TiSi2 in Fddd, No. 70, freestanding (001) thin film (t = 1.07 nm), cell axes a, b, c in order of increasing length, atomic layers: 5, adsorbate: ordered atomic Cl on the top side, areal density: 5.1 atoms/nm² by r2SCAN (remark: this method missed its lab check on elements' work functions) → work function (mean of the top and bottom faces) 4.65 eV
amorphous In-Ga-Zn oxide (In:Ga:Zn = 4:1:1), O atom (neighbours Ga at 1.89 Å (which has 5 O), In at 2.27 Å (5 O), In at 2.28 Å (6 O), In at 2.34 Å (7 O)), defect-free, quenched sample 6, 1 eV broadening, energy scale calibrated to ZnO's measured peak by r2SCAN with half a core hole (remark: such values missed their lab check; a learned potential made the glass) → onset of the O K-edge absorption (where the cross-section reaches 0.25 Mb) 531.79 eV, centroid of the O K-edge absorption (over 528 to 548 eV) 538.49 eV, peak energy of the O K-edge absorption (1st of 2 peaks) 533.6 eV, peak energy of the O K-edge absorption (2nd of 2 peaks) 537.5 eV
hydroxylated wurtzite ZnO(0001) (5.6 bridging OH/nm²), surface Zn atom (bonded to 3 O, and to O of the adsorbate; 1.1 Å below the adsorbate-free surface's top heavy atom; one of 2 alike) beside the adsorbed product of the step OH* + AcOH → OAc* + H2O, 0.92 nm⁻² coverage by r2SCAN ΔSCF on r2SCAN+rVV10 geometries (remark: the slab has an unscreened polarization field; the product may have lower forms) → final-state (screening) part of the Zn 2p3/2 shift (relative to the substrate's own line) 0.35 eV
wurtzite InN, tungsten on the indium site, q = +3, defect density 1×10²⁰ cm⁻³, without phonon-carrier scattering, orientational average by r2SCAN + T-matrix and Boltzmann transport (remark: this method missed its lab check on dopants that give free carriers; the defect's scattering is probably a little low) → lattice thermal conductivity at 300 K (free paths limited by boundaries to 20 nm) 8.62 W/(m K), lattice thermal conductivity at 300 K (free paths limited by boundaries to 100 nm) 17.2 W/(m K), lattice thermal conductivity at 300 K (free paths limited by boundaries to 1000 nm) 31.2 W/(m K)
gas-to-solid reaction forming one RuAl(s) from RuCl4(g) and 7/6 Al(CH3)3(g), with 1/6 AlCl3(g) and 7/2 CH3Cl(g) as by-products by rev-vdW-DF2 (remark: this method missed its lab check, putting depositions too far uphill) → electronic reaction energy -3.06 eV, reaction free energy with each gas at 1 bar (200 °C) -3.50 eV, reaction free energy with each gas at 1 bar (300 °C) -3.60 eV, reaction free energy with each gas at 1 bar (400 °C) -3.70 eV
beta-Si3N4 in P63/m, Mg on Si's site next to Si on N's site, charge -2, spin 1/2, on the N site with 3 Si at a mean 1.74 Å, about Cs symmetry, nucleus: Mg with 4 N at 1.89 to 2.29 Å and 1 Si at 2.46 Å, part of the defect, 2.46 Å from the atom with the most spin by r2SCAN on HSE06 geometries (remark: the isotropic part lacks core polarization) → isotropic ²⁵Mg hyperfine coupling a -8.44 MHz, axial ²⁵Mg hyperfine coupling b (A∥ = a + 2b) -2.62 MHz
ZrSiO4 in I41/amd, La on Zr's site, charge 0, spin 1/2, about C1 symmetry, nucleus: Zr with 8 O at 2.05 to 2.31 Å, 2.11 Å from the atom with the most spin by r2SCAN on HSE06 geometries (remark: the defect's images may have set the spin's place; the isotropic part is numerically unsure by about 3 MHz; the isotropic part lacks core polarization; in a test radical the isotropic part was over 25% off the all-electron value) → isotropic ⁹¹Zr hyperfine coupling a 9.02 MHz
RhAl in Pm-3m, No. 221, silver diffusion by exchange with a vacancy, on the Rh sublattice, in a pair with one Rh vacancy by PBEsol on r2SCAN geometries (remark: the same calculation in r2SCAN missed its lab check; an upper bound) → activation energy of diffusion at a fixed vacancy concentration 3.29 eV